DFT results

With rev-vdW-DF2, we obtain for the reaction Rh(CO)3* → Rh(CO)2* + CO* on Rh(111) a breaking Rh-O bond distance at the TS of 3.22 Å, a TS imaginary mode frequency with a frozen slab (absolute value) of 63 cm⁻¹, a Bader charge on the adsorbate in the transition state (net) of -0.47 e and a ZPE correction to E_a,fwd of -0.01 eV.